Calculated properties

Within DFT (PBE), L11 NiCu (remark: doubtful) is found to have a magnetic moment of 0.08 μB per atom.
Sr2HfMnO6 (P4/mmm) (at 20 GPa) was studied in DFT (PBEsol) (remark: not the ground state), where its magnetic moment equals 0.30 μB per atom.
ZrVS4 (P-6m2) (+1% biaxial strain in the (0001) plane, other dimensions held) was studied in PBE+D3(BJ), where its magnetic moment equals 0.13 μB per atom.
LiCoMnF6 (P321, #150) was studied in PBE+U, where its magnetic moment equals 0.11 μB per atom.
CdCu3SnSiO8 (R3m) (-2% biaxial strain in the (0001) plane) was studied in DFT (PBEsol), where its magnetic moment equals 0.21 μB per atom.
Within r2SCAN meta-GGA, TiBiRu2O6 (R3, #146) is found to have a magnetic moment of 0.10 μB per atom.
Within DFT (PBE), CrTaN2 (P4/mmm) (on the lattice of TiTaN2) is found to have a magnetic moment of 0.64 μB per atom.
NiCO3 (R-3c) was studied in B3LYP, where its magnetic moment equals 0.00 μB per atom.
MnPd (C2/m, #12) (at 6 gigapascals) was studied in SCAN, where its magnetic moment equals 0.00 μB per atom.
stannite-type Cu2CoSiS4 ((001) in-plane biaxial strain of -0.8%) was studied in r2SCAN meta-GGA, where its magnetic moment equals 0.00 μB per atom.
hexagonal Gd2O3 (P-3m1) (-1.5% uniaxial strain along [1-100]) was studied in HSE06+D3(BJ), where its magnetic moment equals 2.80 μB per atom.
Within DFT (PBEsol), MnFePd3Ni3 (Pmmm, #47) (+2.4% [010] uniaxial strain) is found to have a magnetic moment of 1.22 μB per atom.
Within PBE+U, Sr3LaMn2O8 (Amm2, #38) is found to have a magnetic moment of 0.50 μB per atom.
WTi2ReS8 (P-6m2, #187) was studied in r2SCAN meta-GGA, where its magnetic moment equals 0.07 μB per atom.
Within DFT (PBE), Ti4CoSn2 (I4/mcm, #140) is found to have a magnetic moment of 0.00 μB per atom.
HfWTi2O8 (Cmm2, #35) was studied in DFT (PBE), where its magnetic moment equals 0.16 μB per atom.
Within DFT-LDA, Fe2MnPt3Ni2 (Cmmm, #65) is found to have a magnetic moment of 1.40 μB per atom.
Within DFT (PBE), La3Ir8Ni (P63/mmc) is found to have a magnetic moment of 0.00 μB per atom.
TiWRuCo (P4mm) was studied in r2SCAN meta-GGA, where its magnetic moment equals 0.34 μB per atom.
Within r2SCAN meta-GGA, V5MnO9F3 (Amm2, #38) is found to have a magnetic moment of 0.61 μB per atom.
NaVO2 (C2/m, #12) (with the lattice vectors of NaCrO2) was studied in AM05, where its magnetic moment equals 0.00 μB per atom.
Within DFT (PBEsol), Ba2RuTaO6 (Fm-3m, #225) is found to have a magnetic moment of 0.10 μB per atom.
Within DFT (PBE), CoCu3 (R-3m, #166) is found to have a magnetic moment of 0.39 μB per atom.
Within DFT (PBEsol), Li2Cr3TeO8 (R-3m, #166) ((10-10) in-plane biaxial strain of +1.5%) is found to have a magnetic moment of 0.57 μB per atom.
Within PBE+D3(BJ), epsilon-LiV2O5 is found to have a magnetic moment of 0.12 μB per atom.
Within MS2, Fe5Co3Pt2 (P4/mmm, #123) ((001) in-plane biaxial strain of -3%) is found to have a magnetic moment of 2.00 μB per atom.
FeF3 (Pm-3m) was studied in DFT-LDA, where its magnetic moment equals 1.16 μB per atom.
Fe4Co3Pt (P4/mmm) (on the lattice of Fe4Co3Ni) was studied in DFT (PBE), where its magnetic moment equals 2.09 μB per atom.
Within PBE+U, KNa7Co2O6 (C2/m) is found to have a magnetic moment of 0.00 μB per atom.
Within DFT-LDA, manganese diboride (MnB2) (P6/mmm, #191) ((0001) in-plane biaxial strain of -1.5%) is found to have a magnetic moment of 0.00 μB per atom. Experimentally, unstrained MnB2 (AlB2 type, P6/mmm) has a saturation moment per atom of 0.0633 μB.
Cr2HfAlN4 (P2/m, #10) was studied in DFT (PBE), where its magnetic moment equals 0.63 μB per atom.
Within DFT (PBEsol), CoFe (P4/nmm, #129) is found to have a magnetic moment of 1.98 μB per atom. In the lab, CoFe (Pm-3m) shows a saturation moment per atom of 2.5 μB (0 K).